When O trapped at a vacancy of Al in Al1 Ru1 (Pm-3m) (O with 2 Al and 2 Ru neighbors, one Ru leaving its site to form the antisite Ru_Al, incl. vacancy formation, μ_O from O₂(g), μ_Al from pure Al) is calculated with RPBE on rescaled r2SCAN geometries (remark: not checked against measurements), the solution energy E_sol excluding zero-point energy is 2.28 eV and the solution energy including r2SCAN zero-point energy is 2.31 eV.
When F trapped at a vacancy of Al in Al2 Pt1 (Fm-3m) (F with 2 Al neighbors, one Pt vacates its site to form the antisite Pt_Al, incl. vacancy formation, μ_F from F₂(g), μ_Al from pure Al) is calculated with r2SCAN (remark: not checked against measurements), the solution energy E_sol excluding zero-point energy is -0.37 eV and the ZPE-corrected solution energy is -0.35 eV.
When Ti_Ni in Ni1 Si1 (Pnma) is calculated with r2SCAN (remark: not checked against measurements), the solution energy of Ti relative to bulk Ti and bulk Ni is 1.36 eV.
When an extra Mg atom in amorphous SiO₂ with one OH group per six Si (charge state 0, averaged over the lowest-energy site in each cell) is calculated with r2SCAN+rVV10 on r2SCAN geometries (remark: not checked against measurements; the glass is a bond-switching model), the solution energy relative to bulk Mg is -0.89 eV and the solution energy relative to a free Mg atom is -2.70 eV.